K6Co2O5 (P42/mnm) by r2SCAN+U shifted to the HSE06 gap -> threshold energy for direct absorption of 1 per micrometer 3.31 eV, computed blueshift of the absorption onset from the bandgap 0.48 eV, threshold energy for direct absorption of 10 per micrometer 4.17 eV, absorption coefficient at 589 nm from direct transitions 0.00 per μm, η_max of an ideal 0.5 μm thick solar cell (direct transitions only) 2.3 %